1. IrMnLi₂O₆ (space group C2): r2SCAN+U mean Bader effective charge QB of Li 0.91 e, mean Bader effective charge QB of Mn 2.00 e, mean Bader effective charge QB of Ir 2.24 e, mean Bader effective charge QB of O -1.01 e
2. ordered Cs₀.₅K₀.₅AlCl₄ (space group R3̄): r2SCAN+rVV10 principal EFG component Vzz at the Cs site -3.66 ×10²¹ V/m², (Vxx − Vyy)/Vzz at the Cs site 0.00, absolute value of the nuclear quadrupole coupling constant of cesium 0.303 MHz, highest NQR transition frequency for Cs 0.065 MHz, principal EFG component Vzz at the K site -0.008 ×10²¹ V/m², (Vxx − Vyy)/Vzz at the K site 0.00
3. ScPt5Zn4 (space group P4/mmm): r²SCAN ΔHf -0.76 eV per atom
4. Ag₂Ba₃Ge₂ (space group C2/m): r²SCAN 5p-projected electron count per Ba site in the occupied bands 6.0, Ba 5p-band center vs. EF (occupied states) -13.92 eV, 4d-projected electron count per Ag site in the occupied bands 9.9, Ag 4d-band center vs. EF (occupied states) -4.81 eV, 4s-projected electron count per Ge site in the occupied bands 1.7, Ge 4s-band center vs. EF (occupied states) -7.74 eV
5. ZnBaSbF (space group P4/nmm): r²SCAN real permittivity ε′ at 633 nm 13, ε″(633 nm) 0.81
6. Ag₂SrNaTe₄ (space group I4mm): r2SCAN+rVV10 reflectance at a wavelength of 450 nm 20 %, reflectance at a wavelength of 550 nm 18 %, reflectance at a wavelength of 633 nm 46 %, reflectance at a wavelength of 650 nm 50 %
7. PdSb₃ (space group Im3̄): r2SCAN+rVV10 DOS at EF with SOC 0.55 per eV per atom
8. Ce2Ir7 (space group R-3m): r²SCAN 5d-projected local density of states at the Fermi level per eV per cerium atom 0.32, 4f-projected local density of states at the Fermi level per eV per cerium atom 1.03, 5d-projected local density of states at the Fermi level per eV per iridium atom 0.69
9. ZnGe₁₂Si₁₆P₃ (space group P1): r²SCAN minimum silicon–phosphorus bond distance d_min 2.28 Å, shortest Si–Si bond length 2.33 Å, minimum germanium–phosphorus bond distance d_min 2.35 Å, minimum zinc–silicon bond distance d_min 2.35 Å, minimum germanium–silicon bond distance d_min 2.37 Å
10. Nb₃Ba₇O₁₅ (space group P1): r²SCAN spin splitting between the valence band edges 0.01 eV, spin splitting between the conduction band edges 3.07 eV
11. PuTh₂Na₃N₆ (space group C2/m): r²SCAN cell volume per atom 15.9 Å^3/atom
12. MnZrB₄ (space group Pbam): r²SCAN cell volume per atom 8.9 Å^3/atom
13. Ti3Cu4In (space group P4/mmm): r²SCAN principal EFG component Vzz at the Cu site 1.20 ×10²¹ V/m², (Vxx − Vyy)/Vzz at the Cu site 0.80, absolute value of the nuclear quadrupole coupling constant of copper 6.37 MHz, highest NQR transition frequency for Cu 3.51 MHz, principal EFG component Vzz at the In site 8.53 ×10²¹ V/m², (Vxx − Vyy)/Vzz at the In site 0.00
14. Fe₂TlNaCl₈ (space group C2/m): HSE calculated Eg 3.34 eV
15. Cu₂Sr₃O₄Cl₂ (space group I4/mmm): r2SCAN shifted to the HSE06 gap n⊥c (λ = 589 nm) 2.45, refractive index n in the crystallographic c direction at λ = 589 nm 1.87
16. UGa₂Cl₆ (space group P2₁/c): r2SCAN+U calculated min. direct gap 1.77 eV, calculated band-gap energy (incl. SOC) 1.64 eV
17. NdOBr (space group P4/nmm): r2SCAN shifted to the HSE06 gap refractive index in the long-wavelength limit 2.00, high-frequency dielectric constant ε∞ 4.01, index of refraction at 589 nm 2.04, Δn (long-wavelength limit) 0.085, optical birefringence at 589 nm 0.090, Abbe number 35
18. GaNi₁₆La₂ (space group R3m): r²SCAN principal EFG component Vzz at the Ga site -0.17 ×10²¹ V/m², (Vxx − Vyy)/Vzz at the Ga site 0.00, absolute value of the nuclear quadrupole coupling constant of gallium 0.707 MHz, highest NQR transition frequency for Ga 0.354 MHz
19. ZrMo5 (space group C2/m): r²SCAN principal EFG component Vzz at the Zr site -1.54 ×10²¹ V/m², (Vxx − Vyy)/Vzz at the Zr site 0.10, absolute value of the nuclear quadrupole coupling constant of zirconium 6.57 MHz, highest NQR transition frequency for Zr 1.97 MHz
20. Sn₆InNi₄ (space group I4̄2m): r²SCAN real permittivity ε′ at 633 nm -3.2, ε″(633 nm) 19
21. InMnCa₂O₅ (space group P2₁): HSE largest absolute integrated magnetization in any Mn atomic sphere 3.22 μ_B
22. C12H12O6P2 (space group P21/c): r2SCAN+rVV10 2p-projected electron count per C site in the occupied bands 2.9, occupied C 2p band centre relative to the VBM -4.41 eV, 1s-projected electron count per H site in the occupied bands 0.6, occupied H 1s band centre relative to the VBM -6.14 eV, 3p-projected electron count per P site in the occupied bands 1.3, occupied P 3p band centre relative to the VBM -6.25 eV
23. Ca₄SbNTe (space group Cmcm): r2SCAN+rVV10 electron effective mass 0.33 m₀
24. ordered ScSb₀.₂₅As₀.₇₅ (space group Cmmm): r²SCAN (remark: metallic, and in good metals electrons carry most of the heat) K/G 1.58, compressional wave velocity 5.60 km/s, transverse elastic wave velocity vt 3.28 km/s, average sound speed v_avg 3.64 km/s, θD 389 K, lower limit of lattice thermal conductivity 0.87 W/(m K)